Simulation summary

Within r²SCAN with HSE06 band edges, a RhPb₂ contact on Si(111) (remark: this method failed its lab check) is found to have an electron barrier of 0.68 eV and a hole barrier of 0.43 eV.
Within r²SCAN+rVV10 with HSE06 band edges, a film of TmIn₃(100) [Pm3̄m] on TaON(111̄) [P2₁/c] (remark: this method failed a lab check: a barrier's change between two metals on one substrate; 4f levels left out) is found to have an electron barrier of 0.34 eV and a hole barrier of 2.74 eV.